Simulation summary

The dilute limit of Sn doping in TaNb3C4 (Cmmm, No. 65) was studied in r2SCAN, where its heat of solution of Sn equals 4.16 eV, its heat of solution of Sn at saturation equals 4.16 eV and its change of volume by one atom of Sn equals 3.9 Å³.
Within r2SCAN, the dilute limit of Sn doping in Ru5Si3 (Pbam, No. 55) is found to have a heat of solution of Sn of 0.56 eV, a heat of solution of Sn at saturation of 0.82 eV and a change of volume by one atom of Sn of 8.2 Å³.
Within r2SCAN, the dilute limit of Sn doping in Hf6N5 (C2/m, No. 12) is found to have a heat of solution of Sn of 5.16 eV, a heat of solution of Sn at saturation of 5.71 eV and a change of volume by one atom of Sn of 5.2 Å³.
Within r2SCAN, a dilute Sn solute in Co4Ir3 (Immm) is found to have a heat of solution of Sn of -0.03 eV, a heat of solution of Sn at saturation of 0.48 eV and a change of volume by one atom of Sn of 6.5 Å³.